Formula, System, Functional, Remark, "E_B(N 1s, with defect) − E_B(N 1s, same atom without defect) [eV]"
amorphous HfO2 between TiN(001) electrodes with 5.2 more O per nm², N atom (bonded to 5 Ti at 2.01 to 2.12 Å; 3.0 Å from the defect's centre; 2.2 Å into the electrode from the electrode's outer plane) at F on N's site (in the electrode's outer plane) in a stack, LAK ΔSCF on r²SCAN geometries, "atoms' shifts narrowly missed their lab check; one small model of the interface; the stack has a lower, rebuilt form; includes a wider rearrangement of the stack; atoms move off their sites", -0.46